Calculated properties

monoclinic intermetallic CaMg5ZnCu in No. 5 by HSE06 -> density of states within about 0.4 eV of the Fermi level 0.389 states/eV per atom
tetragonal calcium tungsten nitride (Ca3W2N6) in No. 139, (001) plane strained biaxially by +1% by r²SCAN -> density of states within about 0.4 eV of the Fermi level 0.078 states/eV per atom, energy relative to the unstrained cell 2.846 meV/atom, mean in-plane stress, positive in tension 3.604 GPa